Simulation summary

At the HSE06 hybrid DFT level, orthorhombic CuPtFe(110) surface (Imm2) (8.6 Å film) shows a magnetic moment of 1.24 μB/atom.
According to SCAN+rVV10, scheelite-type NdAsO4(001) surface (5.7 Å film) has a magnetic moment of 0.50 μB/atom.
At the r2SCAN meta-GGA level, a thin (100)-oriented layer of NiCo2Ta (about 9 Å thick) shows a magnetic moment of 0.67 μB/atom.
According to HISS, orthorhombic MnCaOS(100) surface (Cmc2_1) (5.6 Å film) (remark: not the ground state) has a magnetic moment of 1.25 μB/atom.